With PBEsol ΔSCF on HSE06 geometries, we obtain for a Zn atom (bonded to 3 O at 1.97 to 2.15 Å and 1 Ga at 2.48 Å; 1.6 Å from the defect's centre; 1.3 Å into the amorphous In3GaZn2O8 from the interface) at an O vacancy (charge 0; 0.5 Å into the amorphous In3GaZn2O8 from the interface) in a stack of amorphous In₃GaZn₂O₈ with an amorphous HfO₂ overlayer (remark: atoms' shifts narrowly missed their lab check; one small model of the interface) a ΔEB(Zn 2p) referenced to the average line position inside the a-In₃GaZn₂O₈ layer without the defect of 0.05 eV, an initial-state Zn 2p CLS vs. the mean line of the defect-free a-In₃GaZn₂O₈ interior of 0.56 eV and a screening contribution to the Zn 2p binding-energy shift with respect to the average inside the a-In₃GaZn₂O₈ without the defect of -0.51 eV.
Calculations on a Zn atom (neighbours O at 1.83, 1.89 and 1.99 Å; nearest metal Zn at 2.82 Å; 2.47 Å from the defect) at an O vacancy (charge +2; the missing O was bonded to 1 Ga and 3 Zn; nearest metals Zn at 2.0 Å, Zn at 2.5 Å, Zn at 2.8 Å, Zn at 2.8 Å and Ga at 3.0 Å) in amorphous indium gallium zinc oxide with an atomic ratio of In:Ga:Zn = 1:3:6 with LAK ΔSCF on r2SCAN geometries (remark: not checked against measurements; a learned potential made the glass; includes a lasting rearrangement of the glass; without the cell's charged background, about 0.2 eV higher per unit of positive charge) yield a Zn 2p BE shift vs. mean Zn BE of the defect-free film of 1.10 eV.
Calculations on a Zn atom (neighbours O at 2.00, 2.02 and 2.08 Å; H at 1.67 Å; nearest metal Zn at 2.58 Å; 1.67 Å from the defect) at an O vacancy holding one H (charge -1; as H on metal; the missing O was bonded to 4 Zn; nearest metals Zn at 1.7 Å, Zn at 1.8 Å, Zn at 1.9 Å, Zn at 2.1 Å and Zn at 3.2 Å) in a-In-Zn-O (cation ratio In:Zn = 1:5) with r2SCAN ΔSCF (remark: not checked against measurements; a learned potential made the glass; it may ionize in a larger cell; metals trap two of the electrons, and in HSE06 such forms are almost never as stable as charge +1; without the cell's charged background, about 0.2 eV higher per unit of positive charge) yield a Zn 2p BE shift vs. mean Zn BE of the defect-free film of -0.06 eV.
With LAK ΔSCF on r2SCAN geometries, we obtain for the nearest metal to an H on metal at an O vacancy holding one H (charge +1) in amorphous In-Zn oxide (In:Zn = 1:1) (remark: not checked against measurements; a learned potential made the glass; without the cell's charged background, about 0.2 eV higher per unit of positive charge; some sites aren't minima in HSE06; some sites include a lasting rearrangement of the glass) an avg. ΔBE(Zn 2p) (14 Zn sites, vs. mean Zn BE of the defect-free film) of 0.33 eV, a min. ΔBE(Zn 2p) (14 Zn sites, vs. mean Zn BE of the defect-free film) of 0.06 eV and a highest Zn 2p core-level shift among 14 Zn sites, relative to the mean Zn 2p binding energy of the defect-free film of 0.99 eV.
With LAK ΔSCF on r2SCAN geometries, we obtain for the nearest metal to an H on metal at interstitial H (charge -1) in a-In-Zn-O (cation ratio In:Zn = 1:3) (remark: not checked against measurements; a learned potential made the glass; without the cell's charged background, about 0.2 eV higher per unit of positive charge; some sites may ionize in a larger cell; some sites aren't minima in HSE06; some sites include a lasting rearrangement of the glass; most sites probably have a lower form) an avg. ΔBE(Zn 2p) (26 Zn sites, vs. mean Zn BE of the defect-free film) of 0.05 eV, a min. ΔBE(Zn 2p) (26 Zn sites, vs. mean Zn BE of the defect-free film) of -0.81 eV, a highest Zn 2p core-level shift among 26 Zn sites, relative to the mean Zn 2p binding energy of the defect-free film of 0.34 eV, a chemical shift of the Zn 2p binding energy with respect to its average in the defect-free film, averaged over the 20 Zn atoms bound to 3 O and 1 H of 0.13 eV and a chemical shift of the Zn 2p binding energy with respect to its average in the defect-free film, averaged over the 5 Zn atoms bound to 4 O and 1 H of -0.23 eV.
With LAK ΔSCF on r2SCAN geometries, we obtain for a metal with a share of the trapped electrons at an O vacancy holding one H (charge -1; with two electrons trapped on metals) in a-InGaZnO₄ (low density, 5.24 g/cc) (remark: not checked against measurements; a learned potential made the glass; without the cell's charged background, about 0.2 eV higher per unit of positive charge; some sites may ionize in a larger cell; most sites are probably less stable than at charge +1) a chemical shift of the Zn 2p binding energy with respect to its average in the defect-free film, averaged over the 3 Zn atoms bound to 2 O and 1 H of 0.36 eV and an average Zn 2p binding energy shift of the 7 Zn atoms coordinated by 3 O, with respect to the Zn average in the defect-free film of -0.20 eV.
With HSE06 ΔSCF on r2SCAN geometries, we obtain for a Zn atom (with a share of the trapped electrons; neighbours O at 1.95, 2.09 and 2.14 Å; H at 2.18 Å; nearest metal Ga at 2.47 Å; 2.08 Å from the defect) at an O vacancy holding one H (charge -1; as H on metal; the missing O was bonded to 2 Ga and 1 Zn; nearest metals Ga at 1.9 Å, Zn at 2.1 Å, Ga at 2.6 Å, Zn at 3.0 Å and Zn at 3.1 Å) in a-Ga-Zn-O (cation ratio Ga:Zn = 1:1) (remark: not checked against measurements; a learned potential made the glass; metals trap two of the electrons; without the cell's charged background, about 0.2 eV higher per unit of positive charge) a Zn 2p BE shift vs. mean Zn BE of the defect-free film of -0.09 eV.
Calculations on a vacancy of Zn in zinc-blende ZnSe in F-43m (charge -2, atom: Zn with 4 Se at 2.38 to 2.49 Å, 3.9 Å from the defect) with r2SCAN ΔSCF (remark: such values missed their lab check, which had only other elements) yield a Zn 2p core-level shift relative to the perfect crystal of -0.79 eV, an initial-state contribution to the Zn 2p core-level shift relative to the perfect crystal of -0.79 eV and a core-hole screening component of the zinc 2p XPS chemical shift vs. the defect-free crystal of 0.00 eV.
Calculations on a Zn atom (neighbours O at 1.92, 1.93, 2.00 and 2.08 Å; nearest metal Zn at 2.96 Å; 2.37 Å from the defect) at interstitial H (charge +1; as a hydroxyl; nearest metals Zn at 2.4 Å, Ga at 2.4 Å, Zn at 2.6 Å, In at 2.7 Å and Ga at 2.8 Å) in amorphous In-Ga-Zn oxide (In:Ga:Zn = 1:1:4) with LAK ΔSCF on r2SCAN geometries (remark: not checked against measurements; a learned potential made the glass; includes a lasting rearrangement of the glass; without the cell's charged background, about 0.2 eV higher per unit of positive charge) yield a Zn 2p BE shift vs. mean Zn BE of the defect-free film of 0.64 eV.
Calculations on the nearest metal to an H on metal at an O vacancy holding one H (charge -1; with two electrons trapped on metals) in a-Ga-Zn-O (cation ratio Ga:Zn = 5:1) with r2SCAN ΔSCF (remark: not checked against measurements; a learned potential made the glass; without the cell's charged background, about 0.2 eV higher per unit of positive charge) yield an avg. ΔBE(Zn 2p) (4 Zn sites, vs. mean Zn BE of the defect-free film) of 0.09 eV, a min. ΔBE(Zn 2p) (4 Zn sites, vs. mean Zn BE of the defect-free film) of -0.21 eV and a highest Zn 2p core-level shift among 4 Zn sites, relative to the mean Zn 2p binding energy of the defect-free film of 0.20 eV.
Calculations on a Zn atom (neighbours O at 1.91, 2.01 and 2.13 Å; H at 1.63 Å; nearest metal Zn at 2.69 Å; 1.63 Å from the defect) at an O vacancy holding one H (charge -1; as H on metal; the missing O was bonded to 1 Ga and 2 Zn; nearest metals Ga at 1.5 Å, Zn at 1.5 Å, Zn at 1.9 Å, Zn at 3.1 Å and Zn at 3.2 Å) in a-Ga-Zn-O (cation ratio Ga:Zn = 1:5) with r2SCAN ΔSCF (remark: not checked against measurements; a learned potential made the glass; it may ionize in a larger cell; metals trap two of the electrons, and in HSE06 such forms are almost never as stable as charge +1; without the cell's charged background, about 0.2 eV higher per unit of positive charge) yield a Zn 2p BE shift vs. mean Zn BE of the defect-free film of -0.41 eV.
With HSE06 ΔSCF on r2SCAN geometries, we obtain for a Zn atom (neighbours O at 1.83, 1.90 and 1.91 Å; nearest metal Ga at 2.82 Å; 2.56 Å from the defect) at an O vacancy (charge +2; the missing O was bonded to 4 Zn; nearest metals Zn at 2.5 Å, Zn at 2.6 Å, Zn at 2.6 Å, Zn at 2.9 Å and Zn at 3.0 Å) in amorphous indium gallium zinc oxide with an atomic ratio of In:Ga:Zn = 5:1:6 (remark: not checked against measurements; a learned potential made the glass; without the cell's charged background, about 0.2 eV higher per unit of positive charge) a Zn 2p BE shift vs. mean Zn BE of the defect-free film of 0.71 eV.
Calculations on a Zn atom (with a share of the trapped electrons; neighbours O at 1.98, 2.00 and 2.22 Å; nearest metal In at 2.67 Å; 1.42 Å from the defect) at an O vacancy with one H 3.7 Å away (charge -1; as H on metal; the missing O was bonded to 2 Ga and 1 Zn; the metals nearest to the vacant site are Zn at 1.4 Å, In at 1.9 Å, Zn at 2.3 Å, Ga at 3.0 Å and Zn at 3.3 Å) in amorphous indium gallium zinc oxide with an atomic ratio of In:Ga:Zn = 1:1:2 with HSE06 ΔSCF on r2SCAN geometries (remark: not checked against measurements; a learned potential made the glass; metals trap two of the electrons, and in HSE06 such forms are almost never as stable as charge +1; without the cell's charged background, about 0.2 eV higher per unit of positive charge) yield a Zn 2p BE shift vs. mean Zn BE of the defect-free film of 0.16 eV.
With r2SCAN ΔSCF, we obtain for Sn replacing Zn in zinc blende ZnS (charge +2, atom: Zn with 4 S at 2.30 to 2.44 Å, 3.9 Å from the defect) (remark: such values missed their lab check, which had only other elements) a Zn 2p core-level shift relative to the perfect crystal of 0.85 eV, an initial-state contribution to the Zn 2p core-level shift relative to the perfect crystal of 0.87 eV and a core-hole screening component of the zinc 2p XPS chemical shift vs. the defect-free crystal of -0.02 eV.
Calculations on a Zn atom (neighbours O at 1.95, 1.96, 2.02 and 2.05 Å; nearest metal Zn at 3.10 Å) in amorphous In-Zn oxide (In:Zn = 5:1) (defect-free, quenched sample 7) with LAK ΔSCF on r2SCAN geometries (remark: not checked against measurements; a learned potential made the glass) yield a Zn 2p BE shift vs. mean Zn BE of the defect-free film of 0.02 eV.
With HSE06 ΔSCF on r2SCAN geometries, we obtain for a Zn atom (with a share of the trapped electrons; neighbours O at 1.89, 1.89 and 1.93 Å; nearest metal Zn at 2.85 Å; 2.54 Å from the defect) at an O vacancy (charge 0; the missing O was bonded to 1 In and 3 Zn; nearest metals Zn at 1.5 Å, In at 1.9 Å, Zn at 2.3 Å, Zn at 2.5 Å and Zn at 3.7 Å) in amorphous In-Ga-Zn oxide (In:Ga:Zn = 2:1:2) (remark: not checked against measurements; a learned potential made the glass) a Zn 2p BE shift vs. mean Zn BE of the defect-free film of 0.52 eV.